Compound & Space group & Functional & Remark & Result & measured \\
\hline
CuGaS2 & P3m1 & PBE & - & computed E_gap 0.0 eV & CuGaS2 (I-42d): band gap 2.43 eV \\
CoSn4Th & Cmcm & PET-OMat-S (machine-learned potential) & doubtful: it relaxed to a cell whose proportions differ from the given one's by over 8% & bulk modulus K 80 GPa & - \\